DFT results

formula & space group & theory & energy of mixing from Fe2B and Co2B in the I4/mcm structure [meV/atom] & Poisson's ratio (Hill average) & longitudinal speed of sound in a polycrystal [km/s] & transverse speed of sound in a polycrystal [km/s] & elastic Debye temperature [K] \\
\hline
FeCoB & Ima2 & DFT-PBEsol & -10.57 & 0.288 & 7.527 & 4.108 & 667.1 \\